First-principles data

[GGA-PBE] KCoNiIn9 in P-6m2, no. 187: V/N = 25 Å^3/atom
[GGA-PBE] Cr23C6-type Co23B6, Ni dopant on a Co site (next to 4 Co), 1 in 23: DOS within ~0.4 eV of E_F = 1.091 states/eV per atom, electron spin polarization in an energy window around E_F = -56.50 %, net spin magnetization integrated over the cell = 27.08 μB, maximum local spin moment = 1.887 μB
[r²SCAN] TaRu3(111) slab in Pm-3m, no. 221, 6.7 Å film: DOS within ~0.2 eV of E_F = 1.127 states/eV per atom
[RPBE] Au2In3Sn in R3m, no. 160, neutral Au on the Sn site, 24-atom cell, from the pure elements (remark: doubtful: it includes the strain energy of another functional's geometry): defect formation enthalpy ΔH_f = -0.1 eV
[GGA-PBE] ordered Ta0.5Nb0.5P(010) slab in Cm, no. 8, 5.0 Å film: E_vac − E_F = 4.6 eV
[GGA-PBEsol] MnCo3(111) slab in Pm-3m, no. 221, 5.9 Å film (remark: doubtful): surface energy = 2.9 J m-2
[SCAN] SnPtS4 in Imma, no. 74: conduction-band effective mass = 0.45 m_0
[GGA-PBEsol] Mg3CdH2F6 in C2/m, no. 12: computed band gap = 4.9 eV
[PBE+D3(BJ)] ordered PtS0.75Se1.25 in P3m1, no. 156: DOS within ~0.4 eV of E_F = 0.217 states/eV per atom
[HSE06@PBE] ordered Sb2Se1.5Te1.5 in P-1, no. 2 (remark: doubtful: the step to a band edge, which was taken from another method's bands, may not hold here): computed energy of the lowest unoccupied state relative to the highest occupied state = 0.000 eV
[r²SCAN] ordered Sn0.5Ge0.5O2 in P21/c, no. 14 (remark: doubtful: it includes the strain energy of another functional's geometry): enthalpy of formation = -1.9 eV per atom
[GGA-PBE] NaInS2(11-20) slab in R-3m, no. 166, 5.7 Å film: VBM depth below vacuum = 4.9 eV
[GGA-PBE] PtNiSi2 in Pmc21, (010) surface, 5.9 Å film: E_vac − E_F = 4.7 eV
[r²SCAN] LiBi in P4/mmm, (110) surface, 18.8 Å film (remark: doubtful: the k-mesh, or the interpolation on it, may be too coarse): E_vac − E_F = 3.9 eV
[GGA-PBEsol] WGeSi, (001) slab, about 12 Å thick ({110} on the underlying tetragonal axes), with Pt for the outermost Ge: avg. NN distance r_NN = 2.598 Å, geometric thickness (center to center of the outermost atoms) = 9.638 Å, nearest-neighbour separation between a substitutional atom and the host film = 2.669 Å
[PBE+D4] BiSb3Se2Te4 in Cm, no. 8, atomically thin sheet, 2 layers (remark: doubtful): VBM depth below vacuum = 4.8 eV